Simulation summary

GdIn₇Se₁₉S (P2₁, no. 4); r²SCAN+rVV10; formation energy per atom: -0.55 eV atom⁻¹
AgAlTe₂ (P4̄m2, no. 115); r²SCAN+rVV10; net magnetization: 0.00 μB/atom
Zn₂AlSiPSe₄ (I4̄, no. 82); r2SCAN; formation energy per atom: -0.73 eV atom⁻¹
W₁₅Ga (Pm3̄m, no. 221); r2SCAN; formation energy per atom: 0.06 eV atom⁻¹
CsCa₈Ga₉Ta₂WSi₆O₄₂ (C2, no. 5); r²SCANh; formation energy per atom: -2.83 eV atom⁻¹
VO2 (P-1); r²SCAN+U; largest site-resolved magnetic moment: 0.83 μB; volume magnetization μ0M: 0.34 T; energy advantage of parallel spin alignment over the best alternative arrangement: 2 meV per magnetic atom
CsLiGa₂Te₂Se₂ (I4̄m2, no. 119); r²SCAN+rVV10; K0: 35 GPa
MgAlGeN₃ (Cc, no. 9); r2SCAN; K0: 178 GPa
GeSbTe2I (R-3m); r²SCAN+rVV10; mean atomic volume: 32.4 Å^3/atom
RbAlP₂ (P2₁2₁2₁, no. 19), (001) surface; r2SCAN; IP: 1.74 eV
Co12Al11P (C2/m); r2SCAN; mean atomic volume: 11.3 Å^3/atom
V₃Mn₅Si₁₆ (I4/mmm, no. 139); r2SCAN; crystal density: 5.12 g/cm^3; E_compound − E_competing phases: 35 meV per atom; atomisation energy per atom: 4.66 eV atom⁻¹; density of states at the Fermi level: 0.27 per eV per atom
Y₄As₂Se₃ (P3̄m1, no. 164), Cl-on-Se substitution; derived from HSE06, and from a hydrogen-like model (on r²SCAN+rVV10's band mass), and from the study of a defect (r²SCAN+rVV10, against HSE06's band edges); formation energy of ionized Cl with the Fermi level at the conduction band minimum: -0.24 eV
GaAl₃O₆ (R3̄, no. 148); r2SCAN; formation energy per atom: -2.88 eV atom⁻¹
TaFeCo₂ (P4/mmm, no. 123); r2SCAN; mean atomic volume: 13.0 Å^3/atom
Hf₅InB₈Bi (P3m1, no. 156); r2SCAN; crystal density: 11.13 g/cm^3; atomisation energy per atom: 6.59 eV atom⁻¹; density of states at the Fermi level: 0.112 per eV per atom